DFT results

Compound & Space group & System & Theory & Polycrystalline P-wave velocity [km/s] & v_t (polycrystal) [km/s] & θ_D from the mean sound velocity [K] \\
\hline
Ti-Ni-Co compound TiNiCo₂ & P4/mmm & on the lattice of TiRhCo2 & PBEsol & 5.953 & 3.360 & 487.3 \\